Calculated properties

At the r²SCAN+rVV10 level, Tl4BiO2F3 in P4/nmm shows a calculated minimum direct band gap of 1.22 eV.
According to r²SCAN, Hf3Tl in R3m has an elastic shear modulus of 37 GPa and an elastic modulus (E) of 99 GPa.
According to r²SCAN+U, Li3FeIn2O6 in C2/m has a formation enthalpy of -1.96 eV/atom.
According to r²SCAN, Cs4Au2SbP in Amm2 has a ρ of 5.75 g/cc, an energy above the convex hull of competing phases of 0 meV/atom and an energy of cohesion of 2.55 eV/atom.